NaCd2AlTe4 [I-42m] by PBE0 -> volume 34.8 Å³/atom